[r²SCAN] Y6TaO12 [R-3]: Bader partial charge averaged over Y sites = 2.24 e, Bader partial charge averaged over Ta sites = 3.03 e, Bader partial charge averaged over O sites = -1.37 e
[r²SCAN] Hf4Rh5In [P4/mmm]: spectral reflectance R(λ) at 450 nm = 38 %, spectral reflectance R(λ) at 550 nm = 39 %, spectral reflectance R(λ) at 633 nm = 46 %, spectral reflectance R(λ) at 650 nm = 49 %